Calculations on the (114) surface of MgCdZn₂O₄ (I-42m) with r2SCAN yield a surface energy of 1.39 J/m². Calculations on the (001) surface of CsIn5S8 (C2/m) with r2SCAN+rVV10 yield a surface energy of 0.45 J/m².